Formula, Space group, Case, Theory, Result
Cd1 Cu1 F4(112), "I4/mcm, tetragonal", "outermost layer F, subsurface 2 F", DFT-r2SCAN, Δz of surface F (positive away from the slab center) -0.03 Å
Ba1 Cu1 La1 O3(010), "Cmcm, orthorhombic", "outermost layer Ba, subsurface CuO2", DFT-r2SCAN, Δz of surface Ba (positive away from the slab center) -0.12 Å
Ba1 Ga4 O7(10-10), "P63/m, hexagonal", "outermost layer BaGa2O4, subsurface Ga4O6", DFT-r2SCAN, Δz of surface Ba (positive away from the slab center) -0.03 Å; Δz of surface Ga (positive away from the slab center) -0.26 Å; Δz of surface O (positive away from the slab center) 0.06 Å
Ruddlesden-Popper Sr3Fe2O7(101), -, "outermost layer a half layer of O, subsurface FeO, O and Sr", DFT-r2SCAN, Δz of surface O (positive away from the slab center) -0.02 Å
Ba2 Hg1 S3(101), "Pnma, orthorhombic", "outermost layer Ba, subsurface S, S and S", r²SCAN+rVV10, Δz of surface Ba (positive away from the slab center) -0.43 Å
Co1 Fe3(010), "Cmcm, orthorhombic", "outermost layer Co1 Fe3, subsurface Co1 Fe3", DFT-r2SCAN, Δz of surface Co (positive away from the slab center) -0.10 Å
lanthanum phosphinate(010), "P-1, triclinic", "outermost layer HO, subsurface H", DFT-r2SCAN, Δz of surface O (positive away from the slab center) -0.28 Å; Δz of surface H (positive away from the slab center) -0.01 Å
tetracalcium phosphate (Ca4O(PO4)2), -, "(100)-oriented surface, outermost layer Ca (out of CaO), subsurface Ca, O (out of CaO), 2 O and O", DFT-r2SCAN, Δz of surface Ca (positive away from the slab center) -0.49 Å
Cu1 Hf4 Si4(112), "C2/m, monoclinic", "outermost layer Si, subsurface HfSi", DFT-r2SCAN, Δz of surface Si (positive away from the slab center) 0.07 Å
Sr2InNbO6, P21/c, "(10-1) surface, ending in O over O and O", DFT-r2SCAN, Δz of surface O (positive away from the slab center) -0.29 Å
Br3 Cd1 Tl1(102), "Pnma, orthorhombic", "outermost layer Tl, subsurface Br", r²SCAN+rVV10, Δz of surface Tl (positive away from the slab center) -0.33 Å
tetragonal Heusler Rh2FeSb(112), -, "outermost layer Rh2FeSb, subsurface Rh2FeSb", DFT-r2SCAN, Δz of surface Fe (positive away from the slab center) -0.03 Å; Δz of surface Rh (positive away from the slab center) -0.18 Å; Δz of surface Sb (positive away from the slab center) 0.26 Å